{"compound": "reaction MoO2(acac)2* → MoO2(acac)* + acac* on Mo(110) precovered with 9.1 NH per nm²", "system": "1.75 nm² cell, acac: acetylacetonate", "method": "harmonic transition-state theory on r2SCAN+rVV10//rev-vdW-DF2", "remark": "the same calculation in rev-vdW-DF2 missed its lab check on clean surfaces' barriers; the layer has a lower arrangement that the search missed; the barrier may be too high, as the path starts above the reactants' lowest state; the layer rearranges into a higher form than its reference, and a lower one may exist; any barrier to entering the layer is left out; only an estimate, as no saddle converged; may be too fast, as any rise to the separated fragments isn't counted", "log10 of the reaction probability per collision from the gas (300 °C, if the layer doesn't block it)": 0.0}
{"compound": "reaction Ir(EtCp)(chd)* → Ir(cyclo[C(CHCH3)CHCHCHCH])(chd)* + H* on Ir(211) precovered with 5.5 H per nm²", "system": "1.82 nm² cell, chd: 1,3-cyclohexadiene", "method": "harmonic transition-state theory on r2SCAN+rVV10//rev-vdW-DF2", "remark": "the same calculation in rev-vdW-DF2 missed its lab check on clean surfaces' barriers; may be too fast, as any rise to the separated fragments isn't counted", "log10 of the reaction probability per collision from the gas (300 °C, if the layer doesn't block it)": 0.0}
{"compound": "SiH₃N(CH₃)₂* dissociation into SiH₂N(CH₃)₂* and H* on the Si-terminated (112) surface of tetragonal MoSi₂ with 19.4 preadsorbed Mo atoms per nm²", "system": "1.24 nm² of surface per periodic cell", "method": "harmonic transition-state theory on RPBE//rev-vdW-DF2", "remark": "the surface itself rearranges; the layer rearranges into a lower form than its reference; the barrier may be far too high, as the top wasn't joined to the reactant; no saddle, as the path falls straight to the products; may be too fast, as any rise to the separated fragments isn't counted; further bonds break past the saddle", "log10 of the reaction probability per collision from the gas (300 °C)": 0.0}
{"compound": "*RuOF₄ → *RuOF₃ + *F on Ru(0001) predosed with silicon to 11.8 atoms nm⁻²", "system": "1.02 nm² of surface per periodic cell", "method": "harmonic transition-state theory on RPBE//rev-vdW-DF2", "remark": "the layer has a lower arrangement that the search missed; the surface itself rearranges; may be too fast, as any rise to the separated fragments isn't counted; further bonds break past the saddle", "log10 of the reaction probability per collision from the gas (300 °C)": 0.0}
{"compound": "reaction Rh(EtCp)(cod)* → Rh(cyclo[C(CHCH3)CHCHCHCH])(cod)* + H* on Rh(211)", "system": "cod: 1,5-cyclooctadiene", "method": "harmonic transition-state theory on rev-vdW-DF2", "remark": "this method missed its lab check on barriers", "log10 of the reaction probability per collision from the gas (300 °C)": 0.0}
{"compound": "the reaction AlCl3* → AlCl2* + Cl* on Al-terminated RuAl(100) precovered with 11.2 CO per nm²", "system": "1.07 nm² cell", "method": "harmonic transition-state theory on r2SCAN+rVV10//rev-vdW-DF2", "remark": "the same calculation in rev-vdW-DF2 missed its lab check on clean surfaces' barriers; the saddle has no imaginary mode on a rigid slab; the layer rearranges into a higher form than its reference, and a lower one may exist; may be too fast, as any rise to the separated fragments isn't counted", "log10 of the reaction probability per collision from the gas (300 °C, if the layer doesn't block it)": -13.1}
{"compound": "TaBr₅* → TaBr₄* + Br* over Al-terminated Al₃Ta(110) in the presence of 3.6 CH₃CH(CH₂)CH₃ per nm²", "system": "1.4 nm² of surface per periodic cell", "method": "harmonic transition-state theory on rev-vdW-DF2", "remark": "this method missed its lab check on clean surfaces' barriers; the layer rearranges into a higher form than its reference, and a lower one may exist; any barrier to entering the layer is left out; may be too fast, as any rise to the separated fragments isn't counted", "log10 of the reaction probability per collision from the gas (300 °C, if the layer doesn't block it)": -5.6}
{"compound": "reaction Cu(Me-amd)* → Cu(CH3NC(CH3)NCH2)* + H* on Al-terminated θ-CuAl2(001) precovered with 16.4 H per nm²", "system": "1.46 nm² cell, Me-amd: N,N'-dimethylacetamidinate", "method": "harmonic transition-state theory on r2SCAN+rVV10//rev-vdW-DF2", "remark": "the same calculation in rev-vdW-DF2 missed its lab check on clean surfaces' barriers; the barrier may be too high, as the path starts above the reactants' lowest state; the surface itself rearranges; the layer rearranges into a higher form than its reference, and a lower one may exist; the search may have missed a lower arrangement of the layer; may include a further rebuilding of the surface; may be too fast, as any rise to the separated fragments isn't counted", "log10 of the reaction probability per collision from the gas (300 °C, if the layer doesn't block it)": 0.0}
{"compound": "the reaction SiH3N(CH3)2* → SiH2N(CH3)2* + H* on Ni-terminated δ-Ni2Si(100) (axes b < a < c) precovered with 2.9 CH2CHCH2 per nm²", "system": "1.05 nm² cell", "method": "harmonic transition-state theory on optB88-vdW//rev-vdW-DF2", "remark": "the same calculation in rev-vdW-DF2 missed its lab check on clean surfaces' barriers; the layer rearranges into a higher form than its reference, and a lower one may exist; may be too fast, as any rise to the separated fragments isn't counted", "log10 of the reaction probability per collision from the gas (300 °C, if the layer doesn't block it)": 0.0}
{"compound": "the reaction AlH3(N(CH3)3)* → AlH3* + N(CH3)3* on Al/Sc-terminated Al3Sc(111) precovered with 2.5 Me-amd per nm²", "system": "2.03 nm² cell, Me-amd: N,N'-dimethylacetamidinate", "method": "harmonic transition-state theory on rev-vdW-DF2", "remark": "this method missed its lab check on clean surfaces' barriers; the layer rearranges into a higher form than its reference, and a lower one may exist; only an estimate, as no saddle converged; may be too fast, as any rise to the separated fragments isn't counted", "log10 of the reaction probability per collision from the gas (300 °C, if the layer doesn't block it)": 0.0}
{"compound": "Al(CH₃)₃* → Al(CH₃)₂* + CH₃* on the (110) face of IrAl, Al/Ir-terminated, with 9.8 F nm⁻² preadsorbed", "system": "1.02 nm² of surface per periodic cell", "method": "harmonic transition-state theory on optB88-vdW//rev-vdW-DF2", "remark": "the same calculation in rev-vdW-DF2 missed its lab check on clean surfaces' barriers; the layer has a lower arrangement that the search missed; the surface itself rearranges; the layer rearranges into a higher form than its reference, and a lower one may exist; the search may have missed a lower arrangement of the layer; may include a further rebuilding of the surface; an earlier saddle may be higher", "log10 of the reaction probability per collision from the gas (300 °C, if the layer doesn't block it)": 0.0}
{"compound": "SiH₂I₂* dissociation into SiHI₂* and H* on the Si-terminated (112) surface of tetragonal WSi₂ with 6.4 preadsorbed Br atoms per nm²", "system": "1.24 nm² of surface per periodic cell", "method": "harmonic transition-state theory on rev-vdW-DF2", "remark": "this method missed its lab check on clean surfaces' barriers; the layer has a lower arrangement that the search missed; the surface itself rearranges; the layer rearranges into a higher form than its reference, and a lower one may exist", "log10 of the reaction probability per collision from the gas (300 °C, if the layer doesn't block it)": -15.0}
{"compound": "splitting of surface-bound SiH₃Cl into adsorbed SiH₂Cl and one hydrogen adatom on the silicon-terminated (111) face of CoSi₂ precovered with 9.9 chlorine atoms per square nanometer", "system": "1.12 nm² of surface per periodic cell", "method": "harmonic transition-state theory on rev-vdW-DF2", "remark": "this method missed its lab check on clean surfaces' barriers; the layer has a lower arrangement that the search missed; the surface itself rearranges; the layer rearranges into a higher form than its reference, and a lower one may exist; may include a further rebuilding of the surface; DFT didn't follow the whole path", "log10 of the reaction probability per collision from the gas (300 °C, if the layer doesn't block it)": -15.3}
{"compound": "RhF₆* → RhF₅* + F* elementary reaction on Si-terminated MnP-type RhSi ((011) facet, axes b < a < c) with an I precoverage of 7.6 per nm²", "system": "1.58 nm² of surface per periodic cell", "method": "harmonic transition-state theory on RPBE//rev-vdW-DF2", "remark": "the layer rearranges into a higher form than its reference, and a lower one may exist; any barrier to entering the layer is left out; may be too fast, as any rise to the separated fragments isn't counted", "log10 of the reaction probability per collision from the gas (300 °C, if the layer doesn't block it)": 0.0}